* indium gallium oxide (amorphous, 1 In per 1 Ga), In atom (bonded to 5 O and 1 H; to 6 O without the defect; 1.95 Å from the defect) at an O vacancy holding two H (charge +2; as one H on metal and a hydroxyl; the missing O was bonded to 1 In and 2 Ga; nearest metals In at 2.0 Å, Ga at 2.2 Å, Ga at 2.2 Å, Ga at 3.2 Å and In at 3.3 Å): r²SCAN (remark: not checked against measurements; a learned potential made the glass; the structure isn't a minimum in HSE06; without the cell's charged background, about 0.2 eV higher per unit of positive charge; with the core hole its sign may differ) In 1s BE shift (initial state only) vs. mean In BE of the defect-free film 0.43 eV, initial-state In 1s core-level shift (CLS) from the same atom's binding energy in the pristine structure 0.21 eV
* single Na atom on unsupported monolayer hexagonal BN with one B vacancy at 2% equibiaxial tensile strain: rev-vdW-DF2 on r2SCAN+rVV10 geometries (remark: the same calculation in r2SCAN+rVV10 missed its lab check) binding energy at the global-minimum site with respect to the free atom, positive if bound 4.11 eV, relative energy of the permeation transition state (reference: isolated atom) -1.27 eV, energy at the most stable site relative to an adatom on the pristine sheet -3.96 eV, energy change from an adatom on the pristine sheet to the transition state for crossing the sheet -1.12 eV